DFT results

We ran LDA on r2SCAN+rVV10 geometries on an isolated slab with 8 metal-atom layers built from bulk ferroelectric Pca21 Hf₀.₅Zr₀.₅O₂ in the (101) orientation ([001] polar axis, Hf and Zr on alternating atomic planes, HCl adsorbed on both surfaces at 3 per 37 Å² each) (remark: not checked against measurements) and found that its bulk energy difference ΔE, parent phase minus monoclinic (P21/c) phase is 43.3 meV per cation.